Simulation summary

Crystal  Symmetry  Theory  Result
Sc₅Pt₄Al  P4/mmm, No. 123  DFT-r2SCAN  imaginary part of the interband dielectric function at 0.5 eV 55; imaginary part of the interband dielectric function at 0.75 eV 44; imaginary part of the interband dielectric function at 1 eV 20; imaginary part of the interband dielectric function at 1.25 eV 12; imaginary part of the interband dielectric function at 1.5 eV 12; imaginary part of the interband dielectric function at 2 eV 9.4
Zr₂ZnP  P2₁/m, No. 11  DFT-r2SCAN  imaginary part of the interband dielectric function at 3 eV 13; imaginary part of the interband dielectric function at 5 eV 8.3
TiRhPtZn  I4̄m2, No. 119  DFT-r2SCAN  imaginary part of the interband dielectric function at 0.5 eV 21; imaginary part of the interband dielectric function at 0.75 eV 22; imaginary part of the interband dielectric function at 1 eV 17; imaginary part of the interband dielectric function at 1.25 eV 18; imaginary part of the interband dielectric function at 1.5 eV 21; imaginary part of the interband dielectric function at 2 eV 28
TiMo₂NiP₄  P3̄m1, No. 164  DFT-r2SCAN  imaginary part of the interband dielectric function at 3 eV 16; imaginary part of the interband dielectric function at 5 eV 12